Compound; Symmetry; System; Method; Remark; Result
gas-phase reaction tmeda → CH3N(CH3)CH2CH2 + N(CH3)2; -; tmeda: tetramethylethylenediamine; a collision-limit estimate on ωB97M-V//PBE0-D3(BJ) with Lindemann falloff; not checked against measurements; lg(k_upper / s⁻¹) at 300 °C, 100 Pa of N2 -7.9
polar orthorhombic (Pca21) Hf0.5Zr0.5O2 with Sc on 6.25% of the cation sites and compensating vacancies on 1.56% of the O sites; -; (001) film at -2% biaxial strain, one quasi-random Hf15Zr15Sc2O63 cell, single domain, axis 1 the long one and 3 along the polarization as counted from fluorite; r2SCAN+rVV10; not checked against measurements; "elastic constant C44 89 GPa; elastic constant C55 97 GPa; elastic constant C66 138 GPa"
monoclinic HfO2(001) with a bridging hydroxyl coverage of 7.6 OH/nm²; -; "reaction O-H* + O-Hf(NMe2)3* → (O)2Hf(NMe2)2* + HNMe2 (later ligand exchange; following O-H* + Hf(NMe2)4 → O-Hf(NMe2)3* + HNMe2; the grafted Hf is bonded to two O and one OH of the surface), 1.06 nm² cell"; ωB97M-V//r2SCAN+rVV10; not checked against measurements; "net reaction energy to the desorbed, separated products 0.71 eV; reaction energy to the adsorbed products, before desorption -0.70 eV; desorption energy of the gaseous product 1.41 eV"
a-InZnO (In:Zn = 2:1); -; "In atom (bonded to 6 O; 3.49 Å from the defect) at an O vacancy holding two H (charge +2; as one H on metal and a hydroxyl; the missing O was bonded to 4 In; nearest metals In at 2.1 Å, In at 2.2 Å, In at 2.7 Å, In at 3.1 Å and In at 3.5 Å)"; r²SCAN; "such values missed their lab check, which had only other elements; a learned potential made the glass"; "¹¹⁵In NMR quadrupolar coupling parameter C_Q -166 MHz; η (EFG) 0.84"
amorphous SiO2 with 4.1 OH per nm²; -; "C atom (in a molecule with no bond to the surface; bonded to 3 H and N; one of 10 alike) of intact adsorbed Ta(NMe2)5, coverage 0.69 per nm²"; r2SCAN+rVV10; "one small patch, and a learned potential made the glass; the surface is metastable, as it has a lower form; at best metastable, as a reacted form is lower"; "minimum bond distance r_min(C–H) 1.09 Å; largest bonded C–H distance 1.10 Å; d(C–N) 1.45 Å; height h above the top non-H atom of the adsorbate-free slab 3.1 Å"
tetragonal Hf0.5Zr0.5O2:Ti (P42/nmc, Ti at 6.25% of cations); -; clamped to the polar phase's (001) plane at -2% biaxial strain, in its own lowest orientation, one quasi-random Hf15Zr15Ti2O64 cell; GGA-PBEsol; not checked against measurements; "shortest edge length of the pseudo-cubic unit cell 4.914 Å; pseudocubic lattice parameter bpc, with apc ≤ bpc ≤ cpc 5.097 Å; maximum pseudocubic lattice parameter 5.129 Å"
adsorbed [Rh(acac)3] on the (211) surface of rhodium; -; acac: acetylacetonate; rev-vdW-DF2; this method missed its lab check on binding energies; "ΔG of adsorption at 200 °C and a pressure of 10 Pa, harmonic adsorbate model -1.19 eV; ΔG of adsorption at 300 °C and a pressure of 10 Pa, harmonic adsorbate model -0.84 eV; ΔG of adsorption at 400 °C and a pressure of 10 Pa, harmonic adsorbate model -0.50 eV"
orthorhombic nickel monosilicide; Pmmn, orthorhombic; with the a axis shorter than b; r²SCAN; not checked against measurements; "product of bulk resistivity and electron mean free path for current along a, with constant mean free path 14.4 ×10⁻¹⁶ Ω m²; ρ₀λ product along b (constant mean free path approximation) 16.0 ×10⁻¹⁶ Ω m²; ρλ along the c axis at constant λ 11.1 ×10⁻¹⁶ Ω m²; direction-averaged ρ₀λ product (constant mean free path approximation) 13.5 ×10⁻¹⁶ Ω m²"
bare W(110) slab; -; "reaction Zr(NMe2)4 → C8H23N4Zr* + H* (by C-H scission; Zr(NMe2)4 = tetrakis(dimethylamido)zirconium) at a full inhibitor layer of acetic acid (bound by AcOH → C2H3O2* + ½ H2; 7.4 per nm²), less one molecule per cell,, 1.48 nm² cell, gas at 10 Pa"; transition-state theory on optB88-vdW//r2SCAN+rVV10; "not checked against measurements; an unconfirmed saddle; with estimated vibrations"; "Arrhenius activation energy of the reaction from the adsorbed state at 250 °C 1.88 eV; log10 of the surface reaction rate constant relative to the adsorbed state, k in s⁻¹, T = 250 °C -10.2; log10 of the reactive uptake coefficient at 250 °C -23.2"
amorphous phase of In-Ga-Zn-O with 5:1:3 cation stoichiometry; -; "Zn atom (neighbours O at 1.87, 1.94 and 2.02 Å; nearest metal Ga at 2.63 Å; 1.96 Å from the defect) at an O vacancy (charge +1; the missing O was bonded to 2 In, 1 Ga and 1 Zn; nearest metals Ga at 1.8 Å, Zn at 2.0 Å, In at 2.5 Å, In at 3.0 Å and Ga at 3.5 Å)"; r²SCAN; "not checked against measurements; a learned potential made the glass; the isotropic part lacks core polarization; this form is never the stable one in HSE06"; "⁶⁷Zn Fermi contact coupling constant 122 MHz; ⁶⁷Zn hyperfine principal value (smallest in magnitude) 108 MHz; ⁶⁷Zn hyperfine principal value (intermediate in magnitude) 114 MHz; principal ⁶⁷Zn HFCC (largest in magnitude) 145 MHz"
amorphous phase of In-Ga-Zn-O with 4:2:3 cation stoichiometry; -; 24 Zn atoms, defect-free, quenched sample 4; r2SCAN with semicore states; "such values missed their lab check; a learned potential made the glass"; "mean absolute ⁶⁷Zn NQCC (C_Q) over all Zn nuclei 23.4 MHz; ⟨abs(C_Q)⟩ of ⁶⁷Zn over the 20 sites with 4 Zn–O bonds each 24.7 MHz; ⟨abs(C_Q)⟩ of ⁶⁷Zn over the 4 sites with 5 Zn–O bonds each 17.2 MHz"
bare RuAl (110) substrate; -; "C atom (bonded to F and 2 C, and to Ru of the surface; one of 2 alike) of intact adsorbed hexafluorobutadiene, coverage 1.00 per nm²"; r2SCAN ΔSCF on r2SCAN+rVV10 geometries; "not checked against measurements; at best metastable, as a reacted form is lower"; "core-level C 1s binding-energy shift (relative to C bonded to 2 C and F in gaseous C4F6, after adding the adsorbate-free surface's work function) -3.42 eV; initial-state part of the C 1s shift (relative to C bonded to 2 C and F in gaseous C4F6, after adding the adsorbate-free surface's work function) -0.09 eV; final-state (screening) part of the C 1s shift (relative to C bonded to 2 C and F in gaseous C4F6, after adding the adsorbate-free surface's work function) -3.33 eV"
β-Si3N4(0001) (6.0 NH2/nm², 6.0 NH/nm²); -; "C atom (in C13H17HfO; bonded to 3 H and O) of the adsorbed product of the step N-H* + Hf(MeCp)2Me(OMe) → N-Hf(MeCp)2(OMe)* + CH4, coverage 0.67 per nm²"; r2SCAN ΔSCF on r2SCAN+rVV10 geometries; "not checked against measurements; the product may have lower forms"; "core-level C 1s binding-energy shift (relative to C bonded to 3 H and O in gaseous Hf(MeCp)2Me(OMe)) -0.89 eV; initial-state part of the C 1s shift (relative to C bonded to 3 H and O in gaseous Hf(MeCp)2Me(OMe)) 0.00 eV; final-state (screening) part of the C 1s shift (relative to C bonded to 3 H and O in gaseous Hf(MeCp)2Me(OMe)) -0.89 eV"
monoclinic zirconia; P21/c, monoclinic; V_Zr defect, charge -1, spin 1/2, about C1 symmetry, nucleus: Zr with 7 O at 1.92 to 2.75 Å, 2.75 Å from the atom with the most spin; PBEsol on HSE06 geometries; the state is in doubt; "quadrupole interaction constant eQV_zz/h for zirconium-91 -63.1 MHz; Voronoi spin population of the atom -0.004 electrons"
SiO2 film on the Si(001) substrate in model 2; -; "O vacancy with added H (charge -1; 1.1 Å into the Si from the interface; nearest its centre are H at 1.5 Å, Si at 1.6 Å and Si at 1.7 Å) in a stack"; PBEsol on HSE06 geometries; "atoms' shifts narrowly missed their lab check; one small model of the interface; the passivant doesn't stay bonded at the defect"; "initial-state Si 2p binding energy shift due to the defect, for a single atom 3.0 Å from the defect centre -0.52 eV; defect-induced initial-state O 1s binding-energy shift averaged over 2 atoms 3.2 Å from the defect center -0.27 eV; initial-state Si 2p binding energy shift due to the defect, for a single atom 3.3 Å from the defect centre -0.15 eV; initial-state Si 2p binding energy shift due to the defect, for a single atom 3.5 Å from the defect centre -0.29 eV; initial-state Si 2p binding energy shift due to the defect, for a single atom 4.0 Å from the defect centre -0.35 eV; initial-state Si 2p binding energy shift due to the defect, for a single atom 4.2 Å from the defect centre -0.12 eV"
SiO⁻ formation by electron attachment to gas-phase SiOF with loss of a neutral fluorine atom; -; -; ωB97M-V//ωB97X-D3(BJ); not checked against measurements; 0 K thermochemical limit for the reaction 3.48 eV